* TaTiMn4 (space group F-43m): DFT (PBEsol) magnetic moment 0.32 Bohr magnetons per atom
* BaVF6 (space group R-3m): optB86b-vdW magnetic moment 0.12 Bohr magnetons per atom
* Cd2MnCl6 (space group P-31m): MS2 magnetic moment 0.56 Bohr magnetons per atom
* Co2B (space group I4/mcm), +0.8% biaxial strain in the (001) plane: AM05+SOC magnetic moment 0.64 Bohr magnetons per atom; vs experiment: unstrained Co2B (Al2Cu type, I4/mcm): saturation moment per atom = 0.507 μB (bulk magnetic measurements)
* γ′-Co4N: rSCAN magnetic moment 1.35 Bohr magnetons per atom
* Y2TiNbGe2 (space group P-4m2), on the lattice of Sc2TiNbGe2: WC magnetic moment 0.00 Bohr magnetons per atom
* Er2PdAg (space group P4/mmm): DFT (PBEsol) magnetic moment 1.24 Bohr magnetons per atom
* WFe2Ni (space group P4/mmm), at 5 GPa: WC magnetic moment 0.42 Bohr magnetons per atom